PBEsol predicts that orthorhombic SiGe (Pmma) (-1% (100) biaxial strain) has a V/N of 20.9 A^3/atom.